Calculated properties

1. BAs(110) with an AgInSe2(110) overlayer: r2SCAN+rVV10 interface separation energy 0.87 J m-2, shortest interfacial contact distance 2.06 angstrom, interface dipole potential step ΔV -0.09 eV
2. RhO2 on top of Si(110): r2SCAN specific interfacial energy -7.36 J m-2